Calculated properties

At the DFT-PBEsol level, oxygen-site chlorine (Cl_O) (site 3 of 3) in Y2V2O7 [C2/m, No. 12] (on 1 of 21 sublattice sites) shows a substitution energy of 2.84 eV.

At the DFT-PBEsol level, Pb substituting for Sn in MgGa2SnN4 [I-42m] (1 in 4) shows a substitution energy of 1.95 eV.

According to DFT (r2SCAN), IrPdCuGa [F-43m] has a lattice constant a of 5.994 Å, a density of 13.32 g/cm³, a mean distance to the nearest neighbour of 2.595 Å and a shortest distance between two atoms of 2.595 Å.

According to BEEF-vdW, Zr6CoIn2 [P-62m] has a formation energy of -0.24 eV/atom.

At the r2SCAN+SOC level, the (100) Cu2GeSTe2 surface [Imm2, No. 44] (8.3 Å thick film) (remark: doubtful: it includes the strain energy of another functional's geometry) shows a surface energy of 0.33 J/m2.

At the hybrid DFT (HSE06) level, niobium-site tungsten (W_Nb) in A15 Nb3Rh (with 4.17% tungsten) shows a density of states within about 0.4 eV of the Fermi level of 0.584 states/eV per atom.

According to rMS-RPBEl, niobium-site zirconium (Zr_Nb) (site 3 of 3) in Nb3WV2C6 [Pm, No. 6] (on 1 of 6 sublattice sites) has a density of states within about 0.4 eV of the Fermi level of 0.412 states/eV per atom.

At the hybrid DFT (HSE06) level, the (100) HfAsP surface [P4/nmm, No. 129] (10.7 Å thick film) shows a calculated band gap of 0.00 eV.

At the DFT-PBEsol level, UMn4P2 [P42/mnm, No. 136] shows a lattice constant a of 6.964 Å and a lattice constant c of 3.575 Å.

According to DFT-PBEsol, Sr2Ca6SiGe3 [Pm, No. 6] has a mean electron effective mass of 0.19 m_e.

According to DFT (r2SCAN), neutral oxygen in an interstitial position (O_i) in Cd3HgSe2Te2 [Amm2, No. 38] (32 atoms per supercell) has a largest shift of a host atom of 0.881 Å.

According to hybrid DFT (HSE06), the (010) GaBiO4 surface [Cmmm, No. 65] (10.1 Å thick film) has a calculated band gap of 1.39 eV.

At the HISS level, the (010) CsPbAs surface [R3m, No. 160] (6.5 Å thick film) shows a calculated band gap of 0.91 eV.

At the DFT (r2SCAN) level, the (110) surface of Ti5NbCo4 [P4/mmm] (6.3 Å film) (remark: doubtful) shows a mean distance to the nearest neighbour of 2.510 Å, a distance between the film's outermost nuclei of 4.360 Å and a shortest distance between two atoms of 2.388 Å.

According to DFT-PBEsol, a neutral missing platinum atom (V_Pt) (12-fold site) in Pt5CuP [P4/mmm, No. 123] (28 atoms per supercell) has a density of states within about 0.4 eV of the Fermi level of 0.682 states/eV per atom.

At the r2SCAN+SOC level, La2ZnGa2 [C2/m, No. 12] shows a density of states within about 0.2 eV of the Fermi level of 0.497 states/eV per atom.

At the DFT-PBEsol level, the (010) Y2PtSi surface [Amm2, No. 38] (9.9 Å thick film) shows a surface energy of 1.50 J/m2.

At the DFT-PBEsol level, a (100)-oriented film of Mg4CuZn (thickness t ≈ 13 Å) shows a work function of 3.49 eV.

According to GAM, the (11-20) RbScTe2 surface [P63/mmc, No. 194] (10.6 Å thick film) has an ionization energy of 3.91 eV.

According to vdW-DF2, tantalum-site platinum (Pt_Ta) in A15 Ta3Au [Pm-3n, No. 223] (on 1 of 24 sublattice sites) has a density of states within about 0.4 eV of the Fermi level of 0.987 states/eV per atom.

According to PET-OMat-S (machine-learned potential), the (100) YPd3Au4 surface [Immm, No. 71] (9.9 Å thick film) has a surface energy of 1.17 J/m2.

According to PET-MAD-S 1.6 (machine-learned potential), Ti substituting for Nb (next to 9 Nb and 5 Ta) in Ta2Nb5 [C2/m] (1 in 20) has a substitution energy of 0.05 eV.

According to hybrid DFT (HSE06), the (010) surface of Au6Ag5Sn [C2/m] (8.7 Å film) (remark: doubtful: it includes the strain energy of another functional's geometry) has a surface energy of 0.91 J/m2.

In experiments on bulk Cu3Sn (phase not stated), the band gap is 0 eV (a metal, no gap). At the DFT (r2SCAN) level, the (001) ε-Cu3Sn surface [Pmmn, No. 59] (14.3 Å thick film) shows a calculated band gap of 0.00 eV.

At the SOGGA level, a neutral missing scandium atom (V_Sc) (14-fold site) in Sc3Ru4Si [P4/mmm, No. 123] (32 atoms per supercell) shows a density of states within about 0.4 eV of the Fermi level of 0.873 states/eV per atom.

At the DFT (r2SCAN) level, neutral gallium on the aluminum site (Ga_Al) (next to 1 As and 3 Sb) in Ga2Al2AsSb3 [P1, No. 1] (32 atoms per supercell) shows a calculated widest gap near the Fermi level of 0.717 eV and a calculated gap between filled and empty levels of 0.717 eV.

At the DFT-PBEsol level, the (110) surface of ZrCd [P4/nmm] (6.5 Å film) shows a calculated band gap of 0.00 eV.

At the hybrid DFT (HSE06) level, the (100) LaRuNAs surface [P4/nmm, No. 129] (4.0 Å thick film) shows a density of states within about 0.2 eV of the Fermi level of 0.508 states/eV per atom.

At the vdW-DF-cx level, the (10-10) TiRhP surface [P-62m, No. 189] (16.2 Å thick film) shows a density of states within about 0.2 eV of the Fermi level of 0.815 states/eV per atom.

At the HSE12s level, the (100) surface of Sc2Cr2CSi2 [C2/m] (4.2 Å film) shows a net magnetic moment of 1.27 μB/atom.

At the DFT (r2SCAN) level, YbPb [P4/mmm, No. 123] (remark: doubtful) shows a density of states within about 0.2 eV of the Fermi level of 1.105 states/eV per atom and a mean Fermi velocity of 3.613 10⁵ m/s.

According to DFT (r2SCAN), neutral lithium in an interstitial position (Li_i) in SnHf2MoS8 [C2/m, No. 12] (24 atoms per supercell) has a largest shift of a host atom of 0.119 Å.